Calculated properties

At the r²SCAN+U level, Dy5 Mo2 O12 in C2 shows a V/N of 13.2 A^3/atom.

According to r2SCAN, Er1 Ge3 Ni1 in Cmmm has a V/N of 17.5 A^3/atom.

At the r²SCAN+rVV10 level, Cs4AlSbCl12 in P4/mmm shows a V/N of 29.4 A^3/atom.

According to r²SCAN+rVV10, Ba5 Br2 Ge2 in Cmce has a V/N of 39.1 A^3/atom.